{"formula": "B20 cobalt monosilicide", "sg": "P213, No. 198", "case": "+2.4% biaxial strain in the (001) plane", "xc": "GFN1-xTB (tight binding)", "strain energy [meV atom⁻¹]": 12.89, "mean in-plane stress σ∥ (positive = tensile) [GPa]": 7.122}
{"formula": "MnPtTe2", "sg": "P-3m1, No. 164", "case": "+0.75% uniaxial strain along [11-20]", "xc": "MACE-MPA-0 (machine-learned potential)", "strain energy [meV atom⁻¹]": -0.129, "stress along the uniaxial loading direction (positive for tension) [GPa]": -0.125}
{"formula": "Dion–Jacobson rubidium lanthanum tantalate", "case": "+2% biaxial strain in the (110) plane", "xc": "DFT (PBEsol)", "strain energy [meV atom⁻¹]": 5.093, "mean in-plane stress σ∥ (positive = tensile) [GPa]": 2.822}
{"formula": "Ti6CN5", "sg": "P2/m", "case": "+3% uniaxial strain along [010], other dimensions held", "xc": "GFN1-xTB (tight binding)", "strain energy [meV atom⁻¹]": 10.56, "stress along the uniaxial loading direction (positive for tension) [GPa]": 10.27}